Within transition-state theory on rev-vdW-DF2//r2SCAN+rVV10, the reaction Si(OH)(OtBu)3 → Si(OH)(OtBu)2* + OtBu* (Si(OH)(OtBu)3 = tris(tert-butoxy)(hydroxy)silane) on clean W(110) (1.13 nm² slab cell, gas phase at 10 Pa) (remark: this method missed its lab check on sticking probabilities; crowded by its periodic images; with estimated vibrations) is found to have a log10 of the back-reaction rate constant in s⁻¹ at 250 °C of -0.1 and a log10 of the reaction probability per surface collision at 250 °C of 0.0.
Within transition-state theory on rev-vdW-DF2//r2SCAN+rVV10, the reaction C4H9S* + H2 → BuSH + H* at a full inhibitor layer of butanethiol (bound by BuSH + OH* → C4H9S* + H2O; 4.1 per nm²) on amorphous WO3 with an OH density of 4.1 nm⁻², as a model of native W oxide (1.46 nm² slab cell, gas phase at 10 Pa) (remark: r2SCAN+rVV10 missed its lab check on layers' densities and losses; one patch of a glass that a learned potential made) is found to have a log10 of the back-reaction rate constant in s⁻¹ at 250 °C of 7.7 and a log10 of the reaction probability per surface collision at 250 °C of -16.9.
Within transition-state theory on r2SCAN+rVV10, the reaction NiCp2 → C10H9Ni* + H* (by C-H scission; NiCp2 = bis(cyclopentadienyl)nickel) on clean Ru(0001) (1.01 nm² slab cell, gas phase at 10 Pa) (remark: this method missed its lab check on sticking probabilities; crowded by its periodic images) is found to have a log10 of the back-reaction rate constant in s⁻¹ at 250 °C of 6.5 and a log10 of the reaction probability per surface collision at 250 °C of 0.0.
The reaction O-H* + HfCp(NMe2)3 → O-Hf(C5H5)(NMe2)2* + HNMe2 (HfCp(NMe2)3 = (cyclopentadienyl)tris(dimethylamido)hafnium) at a full inhibitor layer of 1,3-dimethylimidazol-2-ylidene (bound by IMe + H* → C5H9N2*; 0.7 per nm²) on amorphous SiO2 with 4.1 OH per nm² (1.45 nm² cell, gas at 10 Pa) was studied in transition-state theory on r2SCAN+rVV10 (remark: not checked against measurements; an unconfirmed saddle; one patch of a glass that a learned potential made; the slab has a lower form; with estimated vibrations), where its log10 of the back-reaction rate constant in s⁻¹ at 250 °C equals 5.2 and its log10 of the reaction probability per surface collision at 250 °C equals 0.0.
The reaction Mo(PhEt)2 → C16H19Mo* + H* (by C-H scission, on the surface's metal atoms; Mo(PhEt)2 = bis(ethylbenzene)molybdenum) at a full inhibitor layer of acetylacetone (enol) (bound by Hacac → C5H7O2* + ½ H2; 3.4 per nm²), less one molecule per cell, on bare (100) face of TiN (1.78 nm² slab cell, gas phase at 10 Pa) was studied in transition-state theory on r2SCAN+rVV10 (remark: not checked against measurements; a product has no bond to the surface, and might desorb; its electronic state is in doubt; with estimated vibrations), where its log10 of the back-reaction rate constant in s⁻¹ at 250 °C equals 7.6.
The reaction O-H* + Hf(NMe2)4 → O-Hf(NMe2)3* + HNMe2 (Hf(NMe2)4 = tetrakis(dimethylamido)hafnium) at a full inhibitor layer of acetic acid (bound by AcOH + OH* → C2H3O2* + H2O; 5.4 per nm²) on OH-terminated amorphous Al2O3 (7.2 OH nm⁻²) (1.11 nm² slab cell, gas phase at 10 Pa) was studied in transition-state theory on ωB97M-V//r2SCAN+rVV10 (remark: not checked against measurements; a surface atom is drawn up, over an unknown barrier; one patch of a glass that a learned potential made; the reference layer relaxed to a lower form; the slab has a lower form; with estimated vibrations), where its log10 of the back-reaction rate constant in s⁻¹ at 250 °C equals 4.4.
Within transition-state theory on HSE06-D3(BJ)//r2SCAN+rVV10, the reaction [C2H5O]* + HfCl4 → Cl* + [C2H5O]HfCl3 at a full inhibitor layer of ethanol (bound by EtOH + OH* → C2H5O* + H2O; 5.6 per nm²), less one molecule per cell, on Cu2O(100) with 5.6 bridging OH per nm² (a model of copper's native oxide) (1.43 nm² cell, gas at 10 Pa) (remark: not checked against measurements; from a constrained structure, not a true saddle; in the adsorbed product the ligand only bridges to the surface; other bonds change too; with estimated vibrations) is found to have a log10 of the back-reaction rate constant in s⁻¹ at 250 °C of 9.4.
The reaction MoF6 → MoF4* + F* + F* (in which further bonds part too) on bare (100) face of TiC (1.21 nm² slab cell, gas phase at 10 Pa) was studied in transition-state theory on r2SCAN+rVV10 (remark: this method missed its lab check on sticking probabilities; a lower path may exist; other bonds change too; the saddle covers only part of the step; the saddle may be that of another motion), where its log10 of the back-reaction rate constant in s⁻¹ at 250 °C equals 8.2 and its log10 of the reaction probability per surface collision at 250 °C equals 0.0.
Within transition-state theory on rev-vdW-DF2//r2SCAN+rVV10, the reaction MoCl5 → MoCl4* + Cl* on amorphous HfO2 with 6.7 OH per nm² (1.19 nm² cell, gas at 10 Pa) (remark: this method missed its lab check on sticking probabilities; one patch of a glass that a learned potential made; other bonds change too) is found to have a log10 of the back-reaction rate constant in s⁻¹ at 250 °C of 3.1 and a log10 of the reaction probability per surface collision at 250 °C of 0.0.
Within transition-state theory on rev-vdW-DF2//r2SCAN+rVV10, the reaction [C5H9O2]* + MoO2Cl2 → Cl* + [C5H9O2]MoO2Cl at a full inhibitor layer of pivalic acid (bound by tBuCOOH + NH2* → C5H9O2* + NH3; 3.4 per nm²) on amorphous Si3N4 with surface densities of 4.3 NH2 and 4.3 NH per nm² (1.16 nm² slab cell, gas phase at 10 Pa) (remark: not checked against measurements; a higher saddle may lie on the way; an unconfirmed saddle; its edge-sharing tetrahedra may be unusually reactive; one patch of a glass that a learned potential made; the by-product is still bonded; the slab has a lower form; with estimated vibrations) is found to have a log10 of the back-reaction rate constant in s⁻¹ at 400 °C of 6.6.
Within transition-state theory on optB88-vdW//r2SCAN+rVV10, the reaction Hf(NMe2)4 → C8H23HfN4* + H* (by C-H scission; Hf(NMe2)4 = tetrakis(dimethylamido)hafnium) at a full inhibitor layer of 1,3-dimethylimidazol-2-ylidene (bound by IMe → C5H7N2* + ½ H2; 3.4 per nm²) on clean Cu(111) (1.48 nm² slab cell, gas phase at 10 Pa) (remark: not checked against measurements; a product has no bond to the surface, and might desorb; its electronic state is in doubt; the inhibitors move aside, over an unknown barrier; with estimated vibrations) is found to have a log10 of the back-reaction rate constant in s⁻¹ at 250 °C of 6.0.
The reaction O-H* + HfI4 → O-HfI3* + HI on OH-terminated amorphous Ta2O5 (4.7 OH nm⁻²) (1.27 nm² slab cell, gas phase at 10 Pa) was studied in transition-state theory on HSE06-D3(BJ)//r2SCAN+rVV10 (remark: r2SCAN+rVV10 missed its lab check on sticking probabilities; one patch of a glass that a learned potential made; the slab has a lower form), where its log10 of the back-reaction rate constant in s⁻¹ at 250 °C equals 6.2 and its log10 of the reaction probability per surface collision at 250 °C equals 0.0.
The reaction O-H* + Hf(OtBu)4 → O-Hf(OtBu)3* + tBuOH (Hf(OtBu)4 = tetrakis(tert-butoxo)hafnium) on hydroxylated m-ZrO2(-111) with 4.5 × 10¹⁴ bridging OH/cm² (1.33 nm² slab cell, gas phase at 10 Pa) was studied in transition-state theory on ωB97M-V//r2SCAN+rVV10 (remark: r2SCAN+rVV10 missed its lab check on sticking probabilities), where its log10 of the back-reaction rate constant in s⁻¹ at 250 °C equals 12.8 and its log10 of the reaction probability per surface collision at 250 °C equals 0.0.
Within transition-state theory on rev-vdW-DF2//r2SCAN+rVV10, the reaction MoO2Cl2 → MoO2Cl* + Cl* at a full inhibitor layer of ethanethiol (bound by EtSH → C2H5S* + ½ H2; 5.9 per nm²), less one molecule per cell, on clean Mo(110) (1.54 nm² slab cell, gas phase at 10 Pa) (remark: not checked against measurements; from a constrained structure, not a true saddle; the rate leaves out the wait in a deeper state, so may be far too fast; the top may be a constrained point on the way into the layer; with estimated vibrations) is found to have a log10 of the back-reaction rate constant in s⁻¹ at 400 °C of -5.1 and a log10 of the reaction probability per surface collision at 400 °C of -0.2.